First-principles data

amorphous gallium zinc oxide with an atomic Ga:Zn ratio of 1:1, Zn atom (bonded to 4 O; 3.76 Å from the defect) at an O vacancy (charge 0; the missing O was bonded to 1 Ga and 2 Zn; nearest metals Ga at 1.5 Å, Zn at 1.6 Å, Zn at 1.8 Å, Zn at 2.9 Å and Zn at 3.8 Å) by DFT-r2SCAN (remark: such values missed their lab check; a learned potential made the glass; the sign means little, as η is near 1) => C_Q(⁶⁷Zn) -10.5 MHz, electric field gradient asymmetry parameter 0.93
amorphous Zr2Al2O7 network, reaction Zr-O + NH3 → Zr-NH2 + H-O of one molecule with one Zr-O bond, at one 2.17 Å bond picked as typical, with the attacked Zr bonded to 7 O, and the leaving O to 1 Al and 2 Zr at angles of 97° and 107° to the bond, before the molecule comes by r2SCAN+rVV10 (remark: a learned potential made the glass) => atoms-in-molecules (AIM) charge on the Zr undergoing attack 2.66 e, partial charge (Bader) on the leaving O -1.42 e
near-interfacial O_i defect in an a-Al2O3/a-SiO2 stack, amorphous Al2O3 layer, 5.5 Å away from interface 2, bonded to 1 oxygen when the charge is +2 and to 2 aluminum when it is -2, Fermi level at the top of the valence band of amorphous Al2O3, with respect to O2 molecules by DFT-HSE06 (remark: one site in one model; the defect moves or rebonds away from this site; not converged with the cell's size; its depth differs with its charge; not checked against measurements) => formation energy (q = -2) 5.00 eV
ClF3 adsorbed on a free monolayer of WSe2, coverage 0.66 per nm², intact by ωB97M-V//r2SCAN+rVV10 (remark: not checked against measurements) => binding energy to the surface (negative if bound) -0.17 eV
reaction RuCp2* → Ru(Cp)* + (Cp)* on Al-terminated RuAl(100) precovered with 14.9 Al per nm², cell cross-section 1.61 nm^2 by harmonic transition-state theory on optB88-vdW//rev-vdW-DF2 (remark: the same calculation in rev-vdW-DF2 missed its lab check on clean surfaces' barriers; the layer is metastable; DFT didn't follow the whole path; may be too fast, as any rise to the separated fragments isn't counted) => log10 of the forward rate constant in s⁻¹ at 200 °C 11.9, log10 of the forward rate constant in s⁻¹ at 300 °C 12.1, log10 of the forward rate constant in s⁻¹ at 400 °C 12.2, log10 of the reactive uptake coefficient per gas-surface collision at T = 300 °C 0.0
tetragonal barium titanate in P4mm, K(i) center by r2SCAN with HSE06 band edges + a hydrogenic model with r2SCAN's band mass (remark: the perfect host is probably unstable at 0 K; a lower state may be missing; the host's gap is unsure) => (1+/0) charge transition level above the VBM 3.31 eV, (1+/0) charge transition level below the CBM 0.00 eV
amorphous form of InGaZnO4, metal atom (of those within 4 Å) whose 1s level changes most at interstitial H (charge +1) by HSE06 on r2SCAN geometries (remark: such values missed their lab check, which had only other elements; a learned potential made the glass; some sites include a lasting rearrangement of the glass) => average absolute ¹¹⁵In quadrupole coupling constant C_Q over 13 sites occupied by In 239 MHz, minimum magnitude of the ¹¹⁵In quadrupolar coupling constant C_Q over 13 In sites 55 MHz, ¹¹⁵In nuclear quadrupole coupling constant C_Q (absolute value, maximum over 13 indium sites) 358 MHz, standard deviation (1σ) of the magnitude of the ¹¹⁵In quadrupolar coupling constant C_Q over 13 In sites 77 MHz, mean abs(C_Q) of ¹¹⁵In bonded to 6 O (6 sites) 211 MHz
the gas-phase abstraction Rh(EtCp)(chd) + OH → Rh(cyclo[CH2CHCHCHCHCH])(EtCp) + H2O, chd: 1,3-cyclohexadiene by transition-state theory with Eckart tunneling on ωB97M-V//ωB97X-D3(BJ) (remark: not checked against measurements; in ωB97M-V at 300 °C it's limited by collisions, so only an upper bound; part of the path wasn't followed, so the barrier may be higher; overstated, as the saddle lies below the reactants) => log10(k∞/k_coll) at 100 °C 0.0, log10(k∞/k_coll) at 200 °C 0.0, log10(k∞/k_coll) at 300 °C 0.0, log10(k∞/k_coll) at 400 °C -0.1
a-Si3N4 with 4.3 NH2 sites/nm² and 4.3 NH sites/nm², band of the symmetric N-H stretch of hydrogen-bonded NH2 bonded to Si (one mode per cell) at the reacting site before the step N-H* + Hf(NMe2)4 → N-Hf(NMe2)3* + HNMe2, supercell cross-section 1.2 nm² by r2SCAN+rVV10 (remark: such values missed their lab check in r2SCAN+rVV10; one small patch, and a learned potential made the glass) => band position (harmonic approximation) 3518 cm⁻¹, harmonic frequency ω of the deuterated analog (D for H) 2543 cm⁻¹
bilayer of GaSe-type GaInS2 (S-Ga-In-S from the bottom) on HfSe2 in AbC BccB stacking, sites labeled bottom to top, uppercase for anions and lowercase for cations, strained to the same lattice parameter by rev-vdW-DF2 with spin-orbit coupling (remark: not checked against measurements) => absolute Γ-point VBM position (referenced to the vacuum above) -5.833 eV, wavefunction weight on layer 1 from the bottom at the valence band edge Ev 100 %, wavefunction weight on layer 2 from the bottom at the valence band edge Ev 0.00 %, M-valley conduction band edge Ec relative to the vacuum level on the upper side -5.529 eV, layer-resolved CBM weight (layer 1, numbered bottom to top) 99 %, layer-resolved CBM weight (layer 2, numbered bottom to top) 1 %
a Si dangling bond (backed by three C) with N in place of the Si near the interface of Al2O3 on 4H-SiC(0001), 0.9 Å into the 4H-SiC from interface 1, the Si face, (0001), of 4H-SiC against Al2O3 by TASK (remark: one site in one model; one charge is only metastable; the same calculation in HSE06 missed its lab check) => ε(+2/+1) − E_VBM, 4H-SiC -0.44 eV
amorphous In-Ga-Zn-O (In:Ga:Zn = 2:3:1), O atom (bonded to 1 In and 2 Ga; 3.92 Å from the defect) (the lower in coupling of 2 such) at interstitial H (charge -1; as a hydroxyl; nearest metals Zn at 2.3 Å, Ga at 2.5 Å, In at 2.7 Å, In at 3.0 Å and Ga at 3.1 Å) by HSE06 on r2SCAN geometries (remark: such values missed their lab check; a learned potential made the glass; it may ionize in a larger cell; metals trap two of the electrons, and in HSE06 such forms are almost never as stable as charge +1; includes a lasting rearrangement of the glass) => C_Q (e²qQ/h) of ¹⁷O 4.32 MHz
formation of Ir(SiClF2)Cl2 from IrCl3 and SiF2 via gas-phase insertion by ωB97X-D3(BJ) => r(Ir–Cl) of the reacting bond in the first reactant 2.18 angstrom, Ir–Cl Mayer bond order in the first reactant (reacting bond) 1.14, Ir Hirshfeld charge (first reactant) 0.28 e
the reactant complex of the gas-phase oxidative addition Cu(acac) + NH3 → CuH(acac)(NH2), singlet; acac: acetylacetonate by ωB97M-V//ωB97X-D3(BJ) (remark: not checked against measurements) => ΔH(298 K) relative to separated reactants -107.7 kJ/mol
A-type lanthanum oxide, C(O) center, charge 0, spin 1, on the O site with 6 La at a mean 2.73 Å, about C2h symmetry, nucleus: La with 6 O at 2.34 to 2.74 Å and 1 C at 2.80 Å, 2.8 Å from the atom with the most spin, mean of 2 alike by r2SCAN on HSE06 geometries (remark: the isotropic part lacks core polarization) => isotropic hyperfine constant a_iso of ¹³⁹La 11.6 MHz, anisotropic ¹³⁹La hyperfine coupling constant b (A∥ = a + 2b) 7.79 MHz
hydroxylated β-Ga2O3(010) surface (5.8 terminal OH nm⁻², 5.8 bridging OH nm⁻²), reaction O-H* + Ga(NEt2)3 → O-Ga(NEt2)2* + HNEt2 (first ligand exchange), periodic surface cell, 1.37 nm² by r2SCAN+rVV10 (remark: other bonds change too) => Ga–O distance for the bond formed in the reaction, in the product 1.86 angstrom